crystal & space group & theory & Debye characteristic temperature from elastic data [K] \\
\hline
Sn$_{2}$GeSi & No. 160 & DFT-PBEsol & 267.7 \\
BaCaGe$_{4}$O$_{10}$ & No. 1 & SevenNet-l3i5+D3(BJ) (machine-learned potential) & 432.0 \\
BaZn$_{3}$ & No. 123 & DFT-PBEsol & 136.9 \\
BaSrAl4O8 & P1 & rigid-ion Morse (force field) & 414.9 \\
GaAlB2Sb4 & Cm & DFT-PBEsol & 332.7 \\
CdCaTe$_{2}$ & No. 123 & DFT (LDA) & 214.4 \\
Sr$_{4}$CaS$_{5}$ & No. 139 & DFT-PBEsol & 353.7 \\
Li$_{4}$BaP$_{2}$ & No. 166 & DFT-PBEsol & 418.5 \\
ScPdAg & No. 63 & DFT-HSE06 & 279.6 \\
BeCd$_{2}$ZnTe$_{4}$ & No. 160 & DFT-PBEsol & 197.7 \\
K$_{2}$InScS$_{4}$ & No. 164 & DFT-PBEsol & 345.4 \\
BaAu & P63/mmc & DFT-HSE06 & 136.3 \\
Mo$_{3}$Al$_{5}$ & No. 65 & DFT-PBEsol & 481.4 \\
MgLa$_{2}$Y & No. 99 & DFT-PBEsol & 211.4 \\
HfPdGe & Pnma & PET-OMAD-S (machine-learned potential) & 327.6 \\
InGa2Al3P6 & Pmm2 & GFN1-xTB (tight binding) & 388.4 \\
LaZr2CoIr & Cmcm & DFT-PBEsol & 234.7 \\
TaMo$_{3}$ & No. 123 & DFT-r2SCAN & 402.5 \\
Ca2N2H & C2/c & DFT-PBEsol & 477.1 \\
Ba2Pd3 & Immm & DFT-PBEsol & 185.4 \\
Sr$_{2}$IrH$_{5}$ & No. 107 & DFT-PBEsol & 313.0 \\
Hf$_{2}$W & No. 12 & DFT-r2SCAN & 247.4 \\
SrGeSSe & No. 123 & DFT-PBEsol & 297.8 \\
TiPb2O6 & P-31m & DFT-PBEsol & 436.8 \\
IrCuZnAl & No. 119 & DFT-PBEsol & 340.8 \\
K2Ga2S2TeSe & Pm & DFT-PBEsol & 131.2 \\
AlYO$_{3}$ & No. 148 & DFT-PBEsol & 567.1 \\
TiNi$_{5}$ & No. 65 & DFT-HSE06 & 480.9 \\
TaCo$_{2}$Al & No. 123 & DFT-HSE06 & 445.2 \\
Ti$_{2}$MoAlN$_{2}$ & No. 44 & DFT-PBEsol & 546.3 \\
Sr3Hf3Sb2P4 & P-1 & DFT-PBEsol & 285.3 \\
Cs$_{2}$SrMg$_{2}$S$_{4}$ & No. 12 & DFT-PBEsol & 235.2 \\